Calculated properties

When Zr2Ru3Sb2 (R3m) is calculated with HSE06+SOC, the undoped conductivity over relaxation time (900 K) is 0.025 ×10¹⁸ per Ω m s.